optB86b-vdW gives Hf$_{2}$ZrMoSi$_{2}$ (Fmm2, #42) a formation energy from the elements of -0.62 eV per atom.
BEEF-vdW gives Zn$_{2}$Cd$_{4}$SeTe$_{5}$ (P3m1, #156) ((0001) biaxial strain, ε = +1.5%) a volume per atom of 34.4 Å^3/atom.
r²SCAN+rVV10 predicts that Cu$_{2}$Ga$_{2}$S$_{5}$ (P$\bar{3}$m1, #164) has an electronic density of states near the Fermi level (within about 0.2 eV) of 0.465 states/eV per atom.
PBEsol gives MgCu2SiS4 (I-42m) an effective mass of electrons of 0.23 m_0.
PBEsol predicts that Rb3Ag2AuCl6 (C2/m) has a volume per atom of 41.7 Å^3/atom.
DD-r²SCANH predicts that MgCd3Te4 (P-43m) has a calculated E$_{g}$^dir of 2.333 eV.
PBEsol gives ordered Sr$_{0.5}$Ca$_{0.5}$SnO$_{3}$ (Imm2, #44) a volume per atom of 12.9 Å^3/atom.
PBEsol gives LiAgIn$_{2}$SeS$_{3}$ (P1, #1) a K$_{0}$ of 46 GPa.
PBEsol predicts that InBP$_{2}$ (R3m, #160) (uniaxial strain ∥ [1$\bar{1}$00]: +2.4%) has a volume per atom of 18.1 Å^3/atom.
HSE06 predicts that ordered NaMg$_{0.5}$Zn$_{0.5}$Sb (P$\bar{4}$m2, #115) has a volume per atom of 26.5 Å^3/atom.
PET-OMat-S (machine-learned potential) gives ordered Ge$_{0.5}$Si$_{2}$Sn$_{0.5}$C$_{2}$ (P3m1, #156) a softest optical mode frequency at q = 0 (negative if unstable) of 62.63 1/cm.
PBEsol gives BaPdSe$_{2}$O$_{6}$ (C2/c, #15) (remark: without LO-TO splitting) a highest Γ-point phonon frequency of 827 1/cm.
SevenNet-l3i5 (machine-learned potential) predicts that ZrNiCuSi$_{2}$ (I$\bar{4}$m2, #119) (uniaxial ε_[100] = +2.4%, ε$_{⊥}$ = 0) has a softest optical mode frequency at q = 0 (negative if unstable) of 128.7 1/cm.
TM predicts that AgSeO3 (No. 11) ((001) biaxial strain, ε = +3%) has a calculated energy band gap of 1.03 eV.
HSE06 predicts that CsLiGeF$_{6}$ (P312, #149) ((0001) biaxial strain, ε = +3%) (remark: without LO-TO splitting) has a highest Γ-point phonon frequency of 608 1/cm.
PBEsol predicts that ordered SnGe$_{1.5}$Si$_{0.5}$N$_{4}$ (R3m, #160) (uniaxial strain ∥ [0001]: +1.5%) (remark: doubtful: two programs disagree under PBEsol) has a c-axis lattice thermal conductivity at 300 K of 10.46 W/(m K).
MGGAC gives MgGa$_{2}$GeN$_{4}$ (I$\bar{4}$2m, #121) a directionally averaged hole effective mass (harmonic mean) of 0.625 m_0.
HSE06 predicts that Sc$_{3}$Al$_{4}$Ge$_{2}$ (P$\bar{6}$2m, #189) (lattice fixed to that of Y$_{3}$Al$_{4}$Ge$_{2}$) has a calculated energy band gap of 0.00 eV.
r2SCAN gives ordered W$_{0.5}$Mo$_{0.5}$O$_{3}$ (R3m, #160) (remark: doubtful) a directionally averaged hole effective mass (harmonic mean) of 1.692 m_0.
r²SCAN+D4 predicts that PNO (I212121) (-1.6% uniaxial strain along [100]) has a softest optical mode frequency at q = 0 (negative if unstable) of 240.2 1/cm, an average high-frequency dielectric constant of 3.093 and a static refractive index n(0) averaged over directions of 1.759.
HISS gives HfPtPdZn (I$\bar{4}$m2, #119) an electronic density of states near the Fermi level (within about 0.2 eV) of 0.153 states/eV per atom and a mean Fermi speed of 3.480 10⁵ m/s.
GLLB-SC predicts that BeCd3STe3 (P3m1) has a directionally averaged hole effective mass (harmonic mean) of 0.289 m_0.
PBEsol predicts that Pt$_{3}$Ni$_{2}$Au (P4/mmm, #123) (under 5 GPa pressure) has a volumetric change of -1.964 %.
TPSS gives MoCo (P4/mmm, #123) ((001) biaxial strain, ε = +1%) a volume per atom of 12.9 Å^3/atom.